formula  symmetry  case  functional  result
RbGdO$_{2}$  R$\bar{3}$m  (11$\bar{2}$0) surface, 3.5 Å thin film  CHGNet 0.3.0 (machine-learned potential)  surface energy per unit area 0.46 J/m2
Mg$_{2}$ZrTiO$_{6}$  R3  -  PBEsol+DMFT  max. long-lived d moment (PM state) 0.010 μ_B; maximum short-time (τ = 0) d-shell moment 1.159 μ_B